Computed values

Formula & Space group & Theory & Remark & E$_{form}$ [eV atom⁻¹] \\
\hline
TaSbMo2O11 & R3m & PBE & doubtful: it includes the strain energy of another functional's geometry & -1.88 \\